DFT results

ωB97M-V//r2SCAN+rVV10 run on dried amorphous SiO2, with strained, exposed Si and 1.4 free OH per nm², methylsilane adsorbed, 1.45 nm² cell (remark: not checked against measurements; one patch of a glass that a learned potential made; the slab has a lower form) finished: molecular adsorption energy, E(surface + molecule) − E(surface) − E(molecule) = -0.46 eV
rev-vdW-DF2//r2SCAN+rVV10 run on Ru(0001)-(2×2)-O (0.25 ML, hcp sites), MoO2Cl2 adsorbed, simulation cell cross-section 1.01 nm² (remark: not checked against measurements) finished: molecular adsorption energy, E(surface + molecule) − E(surface) − E(molecule) = -1.97 eV
r2SCAN+rVV10 run on amorphous Si3N4 with 4.3×10¹⁴ cm⁻² NH2 and 4.3×10¹⁴ cm⁻² NH, dichlorobis(cyclopentadienyl)hafnium adsorbed, simulation cell cross-section 1.16 nm² (remark: not checked against measurements; one patch of a glass that a learned potential made; the reference surface relaxed to a lower form; the slab has a lower form) finished: molecular adsorption energy, E(surface + molecule) − E(surface) − E(molecule) = -0.97 eV
r2SCAN+rVV10 run on clean W(110), TaCl5 adsorbed on a full inhibitor layer of aniline (bound by aniline → C6H6N* + ½ H2; 2.0 per nm²), simulation cell cross-section 1.48 nm² (remark: not checked against measurements; the inhibitors move aside, over an unknown barrier) finished: molecular adsorption energy, E(surface + molecule) − E(surface) − E(molecule) = -2.72 eV
rev-vdW-DF2//r2SCAN+rVV10 run on amorphous HfO2 with 6.7 OH per nm², bis(cyclopentadienyl)dimethylhafnium adsorbed on a full inhibitor layer of butanethiol (bound by BuSH + OH* → C4H9S* + H2O; 3.3 per nm²), 1.19 nm² cell (remark: not checked against measurements; one patch of a glass that a learned potential made) finished: molecular adsorption energy, E(surface + molecule) − E(surface) − E(molecule) = -0.61 eV
r2SCAN+rVV10 run on a-Al2O3 (7.2 OH/nm²), MoO2Cl2 adsorbed on a full inhibitor layer of HCOOH (bound by HCOOH + OH* → CHO2* + H2O; 4.5 per nm²), less one molecule per cell,, simulation cell cross-section 1.11 nm² (remark: not checked against measurements; one patch of a glass that a learned potential made; the slab has a lower form) finished: molecular adsorption energy, E(surface + molecule) − E(surface) − E(molecule) = -0.91 eV